First-principles data

Calculations on the phosphorus-oxygen pair (P_{Si}–O_{C}) in 4H-silicon carbide with HSE (remark: shallow levels aren't counted) yield a highest stable charge state of 3 e and a lowest stable charge state q_min of 1 e.